Simulation summary

LAK ΔSCF on r2SCAN geometries gives a Mo atom (bonded to 1 N at 1.90 Å and 10 Mo at 2.59 to 3.36 Å; bonded to the added N; in the electrode's outer plane) at N on O's site (1.7 Å into the monoclinic HfO2(010) from the electrode's outer plane) in a stack of monoclinic HfO2(010) sandwiched between Mo(110) electrodes with 5.6 additional O atoms/nm² (remark: atoms' shifts narrowly missed their lab check; one small model of the interface) a Mo 3d core-level shift (CLS) referenced to the same atom in the defect-free cell of 0.13 eV.